DFT results

rock-salt hafnium carbide in Fm-3m, No. 225 / r²SCAN+rVV10 / magnetic moment: 0.00 μB/atom
LuYS3 in Pnma, No. 62 / r²SCAN+rVV10 / mass per unit volume: 5.33 g/cm^3 / E_compound − E_competing phases: 22 meV atom⁻¹ / energy of cohesion: 5.99 eV atom⁻¹